First-principles data

Within optB86b-vdW, BiAg5Ba2S6 (C2/m) (remark: doubtful: it includes the strain energy of another functional's geometry) is found to have an E_form of -0.85 eV/atom.
Within r2SCAN+SOC, Cu2Pt5Pd (I4/mmm) is found to have an E_form of -0.11 eV/atom.